Relaxed structures from a DFT study of AlCl3 adsorbed on Rh(100)

They can include metastable forms and reference structures, such as a clean host or a free molecule. Learned potentials proposed many of the starting structures, and made any amorphous part.

A slab (AlCl3Rh80), relaxed in rev-vdW-DF2 with the first 48 atoms held:
84
Lattice="10.7803 0 0 0 10.7803 0 0 0 25" pbc="T T F"
Rh 0 0 6
Rh 2.695 0 6
Rh 5.39 0 6
Rh 8.085 0 6
Rh 0 2.695 6
Rh 2.695 2.695 6
Rh 5.39 2.695 6
Rh 8.085 2.695 6
Rh 0 5.39 6
Rh 2.695 5.39 6
Rh 5.39 5.39 6
Rh 8.085 5.39 6
Rh 0 8.085 6
Rh 2.695 8.085 6
Rh 5.39 8.085 6
Rh 8.085 8.085 6
Rh 1.347 1.347 7.906
Rh 4.043 1.347 7.906
Rh 6.738 1.347 7.906
Rh 9.433 1.347 7.906
Rh 1.347 4.043 7.906
Rh 4.043 4.043 7.906
Rh 6.738 4.043 7.906
Rh 9.433 4.043 7.906
Rh 1.347 6.738 7.906
Rh 4.043 6.738 7.906
Rh 6.738 6.738 7.906
Rh 9.433 6.738 7.906
Rh 1.347 9.433 7.906
Rh 4.043 9.433 7.906
Rh 6.738 9.433 7.906
Rh 9.433 9.433 7.906
Rh 0 0 9.811
Rh 2.695 0 9.811
Rh 5.39 0 9.811
Rh 8.085 0 9.811
Rh 0 2.695 9.811
Rh 2.695 2.695 9.811
Rh 5.39 2.695 9.811
Rh 8.085 2.695 9.811
Rh 0 5.39 9.811
Rh 2.695 5.39 9.811
Rh 5.39 5.39 9.811
Rh 8.085 5.39 9.811
Rh 0 8.085 9.811
Rh 2.695 8.085 9.811
Rh 5.39 8.085 9.811
Rh 8.085 8.085 9.811
Rh 9.433 1.348 11.731
Rh 1.353 1.352 11.74
Rh 4.043 1.361 11.749
Rh 6.732 1.352 11.741
Rh 1.348 4.047 11.73
Rh 6.737 4.047 11.73
Rh 9.433 4.043 11.726
Rh 1.349 6.739 11.73
Rh 4.043 6.73 11.734
Rh 6.736 6.739 11.73
Rh 9.433 6.742 11.722
Rh 1.338 9.425 11.721
Rh 4.043 9.436 11.73
Rh 6.747 9.426 11.721
Rh 9.433 9.434 11.729
Rh 4.043 4.026 11.763
Rh 8.102 2.699 13.547
Rh 10.763 2.699 13.547
Rh 2.689 5.407 13.555
Rh 5.396 5.407 13.555
Rh 8.089 5.397 13.551
Rh 10.776 5.397 13.551
Rh 0 8.087 13.555
Rh 2.692 8.089 13.553
Rh 5.393 8.089 13.553
Rh 8.085 8.087 13.555
Rh 0.001 10.774 13.555
Rh 2.701 10.775 13.561
Rh 5.383 10.775 13.561
Rh 8.084 10.774 13.555
Rh 2.666 2.7 13.65
Rh 5.419 2.7 13.651
Al 4.036 1.233 15.494
Cl 2.328 2.688 16.032
Cl 5.753 2.67 16.036
Cl 4.018 10.451 16.948

A slab (AlCl3Rh80), relaxed in rev-vdW-DF2 with the first 48 atoms held:
84
Lattice="10.7803 0 0 0 10.7803 0 0 0 25" pbc="T T F"
Rh 0 0 6
Rh 2.695 0 6
Rh 5.39 0 6
Rh 8.085 0 6
Rh 0 2.695 6
Rh 2.695 2.695 6
Rh 5.39 2.695 6
Rh 8.085 2.695 6
Rh 0 5.39 6
Rh 2.695 5.39 6
Rh 5.39 5.39 6
Rh 8.085 5.39 6
Rh 0 8.085 6
Rh 2.695 8.085 6
Rh 5.39 8.085 6
Rh 8.085 8.085 6
Rh 1.347 1.347 7.906
Rh 4.043 1.347 7.906
Rh 6.738 1.347 7.906
Rh 9.433 1.347 7.906
Rh 1.347 4.043 7.906
Rh 4.043 4.043 7.906
Rh 6.738 4.043 7.906
Rh 9.433 4.043 7.906
Rh 1.347 6.738 7.906
Rh 4.043 6.738 7.906
Rh 6.738 6.738 7.906
Rh 9.433 6.738 7.906
Rh 1.347 9.433 7.906
Rh 4.043 9.433 7.906
Rh 6.738 9.433 7.906
Rh 9.433 9.433 7.906
Rh 0 0 9.811
Rh 2.695 0 9.811
Rh 5.39 0 9.811
Rh 8.085 0 9.811
Rh 0 2.695 9.811
Rh 2.695 2.695 9.811
Rh 5.39 2.695 9.811
Rh 8.085 2.695 9.811
Rh 0 5.39 9.811
Rh 2.695 5.39 9.811
Rh 5.39 5.39 9.811
Rh 8.085 5.39 9.811
Rh 0 8.085 9.811
Rh 2.695 8.085 9.811
Rh 5.39 8.085 9.811
Rh 8.085 8.085 9.811
Rh 9.428 1.344 11.73
Rh 1.349 1.351 11.722
Rh 4.045 1.352 11.732
Rh 1.349 4.046 11.724
Rh 4.046 4.041 11.733
Rh 6.736 4.04 11.732
Rh 9.434 4.046 11.725
Rh 1.345 6.737 11.729
Rh 4.031 6.722 11.715
Rh 6.758 6.746 11.739
Rh 9.431 6.744 11.737
Rh 1.353 9.432 11.728
Rh 4.044 9.447 11.738
Rh 9.431 9.432 11.744
Rh 6.742 1.333 11.754
Rh 6.737 9.447 11.754
Rh 0.02 0.01 13.54
Rh 0.022 8.081 13.548
Rh 5.377 8.076 13.528
Rh 2.675 0.005 13.55
Rh 8.113 0.061 13.618
Rh 0.002 2.699 13.553
Rh 2.691 2.699 13.552
Rh 5.389 2.711 13.554
Rh 8.092 2.714 13.555
Rh 0.001 5.387 13.556
Rh 2.694 5.389 13.556
Rh 5.386 5.398 13.555
Rh 8.088 5.368 13.557
Rh 8.072 8.026 13.632
Rh 2.705 8.08 13.553
Rh 5.372 10.773 13.653
Al 6.022 8.948 15.692
Cl 8.297 9.449 15.687
Cl 5.202 0.243 16.071
Cl 5.692 7.741 17.398

A slab (AlCl3Rh80), relaxed in rev-vdW-DF2 with the first 48 atoms held:
84
Lattice="10.7803 0 0 0 10.7803 0 0 0 25" pbc="T T F"
Rh 0 0 6
Rh 2.695 0 6
Rh 5.39 0 6
Rh 8.085 0 6
Rh 0 2.695 6
Rh 2.695 2.695 6
Rh 5.39 2.695 6
Rh 8.085 2.695 6
Rh 0 5.39 6
Rh 2.695 5.39 6
Rh 5.39 5.39 6
Rh 8.085 5.39 6
Rh 0 8.085 6
Rh 2.695 8.085 6
Rh 5.39 8.085 6
Rh 8.085 8.085 6
Rh 1.347 1.347 7.906
Rh 4.043 1.347 7.906
Rh 6.738 1.347 7.906
Rh 9.433 1.347 7.906
Rh 1.347 4.043 7.906
Rh 4.043 4.043 7.906
Rh 6.738 4.043 7.906
Rh 9.433 4.043 7.906
Rh 1.347 6.738 7.906
Rh 4.043 6.738 7.906
Rh 6.738 6.738 7.906
Rh 9.433 6.738 7.906
Rh 1.347 9.433 7.906
Rh 4.043 9.433 7.906
Rh 6.738 9.433 7.906
Rh 9.433 9.433 7.906
Rh 0 0 9.811
Rh 2.695 0 9.811
Rh 5.39 0 9.811
Rh 8.085 0 9.811
Rh 0 2.695 9.811
Rh 2.695 2.695 9.811
Rh 5.39 2.695 9.811
Rh 8.085 2.695 9.811
Rh 0 5.39 9.811
Rh 2.695 5.39 9.811
Rh 5.39 5.39 9.811
Rh 8.085 5.39 9.811
Rh 0 8.085 9.811
Rh 2.695 8.085 9.811
Rh 5.39 8.085 9.811
Rh 8.085 8.085 9.811
Rh 6.739 1.34 11.727
Rh 9.434 1.346 11.725
Rh 1.345 1.35 11.718
Rh 4.041 1.351 11.722
Rh 1.349 4.042 11.725
Rh 4.039 4.042 11.724
Rh 9.442 4.034 11.713
Rh 6.735 4.051 11.738
Rh 1.355 6.737 11.726
Rh 9.425 6.741 11.738
Rh 1.344 9.434 11.722
Rh 4.035 9.44 11.712
Rh 9.434 9.437 11.724
Rh 4.063 6.73 11.762
Rh 6.73 6.746 11.771
Rh 6.745 9.413 11.762
Rh 2.689 0.006 13.547
Rh 5.384 0.019 13.541
Rh 5.386 2.674 13.54
Rh 8.091 2.698 13.547
Rh 10.778 5.384 13.547
Rh 0.021 8.089 13.54
Rh 2.676 8.092 13.541
Rh 0.002 0.005 13.551
Rh 8.094 0.018 13.554
Rh 2.69 2.693 13.551
Rh 10.779 2.697 13.552
Rh 2.677 5.382 13.554
Rh 8.096 5.379 13.553
Rh 5.34 8.135 13.647
Rh 5.371 5.34 13.671
Rh 8.136 8.104 13.671
Al 6.642 6.836 15.371
Cl 5.104 8.379 16.058
Cl 5.756 4.968 16.168
Cl 8.511 7.721 16.167

A slab (AlCl3Rh80), relaxed in rev-vdW-DF2 with the first 48 atoms held:
84
Lattice="10.7803 0 0 0 10.7803 0 0 0 25" pbc="T T F"
Rh 0 0 6
Rh 2.695 0 6
Rh 5.39 0 6
Rh 8.085 0 6
Rh 0 2.695 6
Rh 2.695 2.695 6
Rh 5.39 2.695 6
Rh 8.085 2.695 6
Rh 0 5.39 6
Rh 2.695 5.39 6
Rh 5.39 5.39 6
Rh 8.085 5.39 6
Rh 0 8.085 6
Rh 2.695 8.085 6
Rh 5.39 8.085 6
Rh 8.085 8.085 6
Rh 1.347 1.347 7.906
Rh 4.043 1.347 7.906
Rh 6.738 1.347 7.906
Rh 9.433 1.347 7.906
Rh 1.347 4.043 7.906
Rh 4.043 4.043 7.906
Rh 6.738 4.043 7.906
Rh 9.433 4.043 7.906
Rh 1.347 6.738 7.906
Rh 4.043 6.738 7.906
Rh 6.738 6.738 7.906
Rh 9.433 6.738 7.906
Rh 1.347 9.433 7.906
Rh 4.043 9.433 7.906
Rh 6.738 9.433 7.906
Rh 9.433 9.433 7.906
Rh 0 0 9.811
Rh 2.695 0 9.811
Rh 5.39 0 9.811
Rh 8.085 0 9.811
Rh 0 2.695 9.811
Rh 2.695 2.695 9.811
Rh 5.39 2.695 9.811
Rh 8.085 2.695 9.811
Rh 0 5.39 9.811
Rh 2.695 5.39 9.811
Rh 5.39 5.39 9.811
Rh 8.085 5.39 9.811
Rh 0 8.085 9.811
Rh 2.695 8.085 9.811
Rh 5.39 8.085 9.811
Rh 8.085 8.085 9.811
Rh 1.327 1.339 11.739
Rh 6.74 1.348 11.729
Rh 9.434 1.342 11.737
Rh 4.054 1.363 11.715
Rh 1.349 4.045 11.732
Rh 4.039 4.045 11.733
Rh 6.737 4.039 11.724
Rh 9.431 4.039 11.725
Rh 4.039 6.734 11.732
Rh 6.736 6.734 11.722
Rh 9.437 6.741 11.73
Rh 4.041 9.418 11.738
Rh 6.732 9.434 11.728
Rh 9.434 9.434 11.744
Rh 1.344 6.752 11.755
Rh 1.348 9.418 11.754
Rh 2.708 0.01 13.527
Rh 8.063 0.004 13.548
Rh 5.41 8.08 13.55
Rh 8.065 8.075 13.54
Rh 5.38 0.005 13.553
Rh 0.014 0.059 13.632
Rh 2.699 2.688 13.555
Rh 5.392 2.696 13.556
Rh 8.084 2.698 13.556
Rh 10.777 2.717 13.557
Rh 2.696 5.375 13.554
Rh 5.394 5.386 13.552
Rh 8.083 5.386 13.553
Rh 10.773 5.372 13.555
Rh 10.752 8.024 13.618
Rh 2.713 8.092 13.654
Cl 10.559 9.416 15.686
Al 2.052 9.93 15.691
Cl 2.877 7.86 16.074
Cl 2.37 0.365 17.393

A slab (AlCl3Rh80), relaxed in rev-vdW-DF2 with the first 48 atoms held:
84
Lattice="10.7803 0 0 0 10.7803 0 0 0 25" pbc="T T F"
Rh 0 0 6
Rh 2.695 0 6
Rh 5.39 0 6
Rh 8.085 0 6
Rh 0 2.695 6
Rh 2.695 2.695 6
Rh 5.39 2.695 6
Rh 8.085 2.695 6
Rh 0 5.39 6
Rh 2.695 5.39 6
Rh 5.39 5.39 6
Rh 8.085 5.39 6
Rh 0 8.085 6
Rh 2.695 8.085 6
Rh 5.39 8.085 6
Rh 8.085 8.085 6
Rh 1.347 1.347 7.906
Rh 4.043 1.347 7.906
Rh 6.738 1.347 7.906
Rh 9.433 1.347 7.906
Rh 1.347 4.043 7.906
Rh 4.043 4.043 7.906
Rh 6.738 4.043 7.906
Rh 9.433 4.043 7.906
Rh 1.347 6.738 7.906
Rh 4.043 6.738 7.906
Rh 6.738 6.738 7.906
Rh 9.433 6.738 7.906
Rh 1.347 9.433 7.906
Rh 4.043 9.433 7.906
Rh 6.738 9.433 7.906
Rh 9.433 9.433 7.906
Rh 0 0 9.811
Rh 2.695 0 9.811
Rh 5.39 0 9.811
Rh 8.085 0 9.811
Rh 0 2.695 9.811
Rh 2.695 2.695 9.811
Rh 5.39 2.695 9.811
Rh 8.085 2.695 9.811
Rh 0 5.39 9.811
Rh 2.695 5.39 9.811
Rh 5.39 5.39 9.811
Rh 8.085 5.39 9.811
Rh 0 8.085 9.811
Rh 2.695 8.085 9.811
Rh 5.39 8.085 9.811
Rh 8.085 8.085 9.811
Rh 9.428 1.344 11.73
Rh 1.349 1.352 11.722
Rh 4.046 1.352 11.732
Rh 1.349 4.046 11.724
Rh 4.046 4.041 11.733
Rh 6.736 4.04 11.732
Rh 9.434 4.046 11.725
Rh 1.345 6.737 11.729
Rh 4.03 6.723 11.715
Rh 6.759 6.747 11.739
Rh 9.431 6.744 11.737
Rh 1.353 9.432 11.728
Rh 4.044 9.448 11.738
Rh 9.431 9.432 11.744
Rh 6.742 1.333 11.754
Rh 6.738 9.447 11.753
Rh 0.02 0.01 13.54
Rh 2.675 0.005 13.55
Rh 0.022 8.081 13.549
Rh 5.378 8.075 13.528
Rh 8.113 0.062 13.617
Rh 0.002 2.7 13.553
Rh 2.691 2.699 13.552
Rh 5.389 2.711 13.554
Rh 8.092 2.714 13.555
Rh 0.001 5.387 13.556
Rh 2.694 5.389 13.556
Rh 5.386 5.398 13.555
Rh 8.089 5.368 13.557
Rh 8.072 8.026 13.632
Rh 2.704 8.08 13.553
Rh 5.372 10.773 13.653
Al 6.023 8.946 15.692
Cl 8.299 9.448 15.686
Cl 5.205 0.24 16.072
Cl 5.696 7.739 17.398
